First-principles data

Formula	Space group	System	Functional	Remark	Result
amorphous InGaZnO4 (cooled at 270 K/ps)	-	O atom (bonded to 1 In and 2 Ga; 2.57 Å from the defect) at an O vacancy holding one H (charge +1; as H on metal; the missing O was bonded to 2 In and 1 Ga; nearest metals Ga at 1.9 Å, In at 2.3 Å, In at 2.6 Å, Zn at 2.8 Å and In at 3.1 Å)	DFT (r2SCAN)	not checked against measurements; a learned potential made the glass; without the cell's charged background, about 0.2 eV higher per unit of positive charge; with the core hole its sign may differ	initial-state contribution to the O 1s binding energy shift from the average over O atoms in the defect-free film 0.15 eV; initial-state O 1s core-level binding energy shift relative to the same atom in the defect-free structure 0.22 eV
fcc Al Σ11[1-10](441)/(-2-25) ATGB	-	-	DFT (r2SCAN)	not checked against measurements; a lower structure may exist; the work of separation may be too high; may not be converged	separation energy 1.67 J/m^2
Si₄₄N₆₂H₂₆ supercell representing amorphous SiN:H with 20 at% H	-	reaction Si-N + H2S → Si-SH + H-N of one molecule with one Si-N bond, at one 1.79 Å bond picked for a low transition state, with the attacked Si bonded to 1 H and 3 N, and the leaving N to 1 H and 2 Si at angles of 119° and 126° to the bond	r2SCAN+rVV10	this method missed its lab check on reaction energies; the glass is a bond-switching model; includes a lasting rearrangement of the glass	reaction energy ΔE referenced to the isolated molecule and the bare glass, negative if favorable -0.45 eV
ZrO₂ in the tetragonal P42/nmc structure with Zn replacing 3.12% of the cations, charge-balanced by vacancies on 1.56% of the O sites	-	lattice-matched to the polar phase's (001) plane under -2% biaxial strain, own minimum-energy orientation, cation disorder from a single Zr₃₁ZnO₆₃ SQS	DFT (PBEsol)	the same calculation in r2SCAN+rVV10 missed its lab check	average low-frequency dielectric constant at constant strain 47.6; static ε33^S/ε0 (axis 3 along both the film normal and the fourfold axis) 20.1; lowest principal static dielectric constant at constant strain 20.1; middle eigenvalue of the static dielectric tensor at fixed strain 54.7; greatest principal value of the static relative permittivity tensor at zero strain change 68.1
amorphous-phase SiO₂, θ(F) = 4.1 nm⁻²	-	etch step (*O)2SiF2 + F(g) → (*O)SiF3 + *O• (F• breaking the Si-O back bond, from the Si side), initial Si site coordination: 2 F at 1.56/1.58 Å + 2 O at 1.60/1.61 Å, A_cell = 1.45 nm²	HSE06-D3(BJ)//r2SCAN+rVV10 with a ωB97M-V cluster correction	r2SCAN+rVV10 missed its lab check on barriers; one patch of a glass that a learned potential made; one site of one small amorphous model; semilocal DFT tends to lower or remove radicals' barriers; the saddle covers only a later part of the step; the surface is metastable, as it has a lower form	Ea from the initial state of the path -0.06 eV; ΔETS (relative to the separated reactants) -0.01 eV; overall energy barrier (largest energy rise from any state to any later state) 0.08 eV
TiSi₂	#70	helium trapped by the titanium vacancy, He adjacent to 10 Si and 4 Ti	r2SCAN+rVV10 on rescaled r2SCAN geometries	not checked against measurements	ZPE-uncorrected E_bind(He_i–vacancy) with attraction taken as positive 2.78 eV; trapping energy of interstitial helium at the vacancy (positive if trapping is favourable, including r2SCAN zero-point energy) 2.79 eV
gaseous SiCl4(py)	-	py: pyridine	PBE0-D3(BJ)	-	dipole moment 3.28 D; E_HOMO -7.62 eV; computed ε_LUMO − ε_HOMO 6.59 eV; ZPE 255.2 kJ/mol; S°_298 495 J/(mol K); calculated harmonic wavenumber of the strongest IR absorption band 622 cm⁻¹
amorphous In-Zn oxide (In:Zn = 1:1)	-	O atom (of those within 4 Å) whose 1s level changes most at an O vacancy (charge 0)	LAK with a full core hole on r2SCAN geometries	such values missed their lab check; a learned potential made the glass; some sites may ionize in a larger cell; some sites aren't minima in HSE06; some sites include a lasting rearrangement of the glass	O K-edge XAS centroid (528–548 eV, 1 eV broadening, calibrated to the measured ZnO peak, averaged over 15 sites) 538.32 eV; normalized first moment of the O K-edge XAS over 528–548 eV (1 eV broadening, energy axis aligned to the experimental ZnO peak, lowest of 15 sites) 537.94 eV; normalized first moment of the O K-edge XAS over 528–548 eV (1 eV broadening, energy axis aligned to the experimental ZnO peak, highest of 15 sites) 538.74 eV; 1-standard-deviation spread in the center of gravity of the O K-edge absorption spectrum over 15 sites 0.20 eV; normalized first moment of the O K-edge XAS (528 to 548 eV, 1 eV broadening, aligned to the measured ZnO peak), averaged across the 5 sites with bonds to 2 In and 2 Zn 538.34 eV; normalized first moment of the O K-edge XAS (528 to 548 eV, 1 eV broadening, aligned to the measured ZnO peak), averaged across the 5 sites with bonds to 1 In and 3 Zn 538.41 eV
interstitial H near the interface of SiO2 on Si0.5Ge0.5(001) strained to Si	-	1.8 Å into the amorphous SiO2 from interface 1, bonded to 1 Si at charge +1, bonded to 1 Si at charge -1	TASK	one site in one model; the same calculation in HSE06 missed its lab check	effective correlation energy U_eff at charge state 0 0.74 eV
the reaction SiCl4* → SiCl3* + Cl* on Ir(111)	-	-	RPBE//rev-vdW-DF2	not checked against measurements	energy change of the surface reaction, each species adsorbed on its own -0.87 eV
gas-phase bond fission of C₂F₄ yielding C₂F₃ + F	-	parent molecule: tetrafluoroethylene	CCSD(T)//ωB97X-D3(BJ)	not checked against measurements	bond dissociation energy at 0 K 5.41 eV
the reaction SiH4* + Br* → SiH3* + HBr* on Si-terminated TaSi2(10-12)	-	-	RPBE//rev-vdW-DF2	not checked against measurements	energy change of the surface reaction, each species adsorbed on its own 0.88 eV
amorphous oxide with a metal composition of In:Ga:Zn = 1:2:1	-	O atom (bonded to 1 In and 2 Ga; 3.08 Å from the defect) at an O vacancy holding two H (charge 0; as two H on metals; the missing O was bonded to 1 In, 2 Ga and 1 Zn; nearest metals Zn at 1.9 Å, Ga at 2.0 Å, In at 2.2 Å, Ga at 3.0 Å and Ga at 3.2 Å)	DFT (r2SCAN)	such values missed their lab check; a learned potential made the glass; includes a lasting rearrangement of the glass	¹⁷O quadrupolar coupling constant C_Q 5.79 MHz; electric field gradient asymmetry parameter 0.33
Co(CH₃C(O)CHC(CH₂)O)* → Co* + CH₃C(O)CHC(CH₂)O* on Co(0001)	-	-	RPBE//rev-vdW-DF2	this method puts whole depositions too far uphill	energy change of the surface reaction, each species adsorbed on its own 0.35 eV
thermal ALD of IrAl on Al/Ir-terminated IrAl(110) from Ir(EtCp)(cod), then Al(CH3CH(CH2)CH3)3	-	doses: 10 Pa for 2 s then 100 Pa for 10 s, with 5 s purges, cod: 1,5-cyclooctadiene	a mean-field microkinetic model on optB88-vdW//rev-vdW-DF2 (worse than guessing on published processes)	this model missed its lab check; the model has no sink for the precursor's carbon, so any that stays limits growth; no growth of IrAl, with solid C favoured; that may be false, as this functional puts deposition too far uphill	net Al GPC at 100 °C 0.00 atoms/nm²; net Ir GPC at 100 °C 0.00 atoms/nm²; net Al GPC at 400 °C 0.00 atoms/nm²; net Ir GPC at 400 °C 0.00 atoms/nm²
BHCl₂* dissociation to BHCl* + Cl* at the (110) surface of molybdenum	-	-	RPBE//rev-vdW-DF2	not checked against measurements	energy change of the surface reaction, each species adsorbed on its own -0.92 eV